Simulation summary

Compound & Space group & Case & Functional & Remark & Surface energy γ [J m⁻²] \\
\hline
orthorhombic Ag$_2$Se(100) slab & - & 9.0 Å thick & TPSS & doubtful: it includes the strain energy of another functional's geometry & 0.23 \\
AlBN$_2$(11-20) slab & P3m1, #156 & 8.6 Å thick & DFT-r2SCAN & - & 1.10 \\
IrSbS(100) slab & Pmn2$_1$, #31 & 5.8 Å thick & DFT (LDA) & - & 1.70 \\
ordered W$_{0.5}$Mo$_{0.5}$(010) slab & Cmmm, #65 & 11.2 Å thick & DFT-PBE & - & 3.06 \\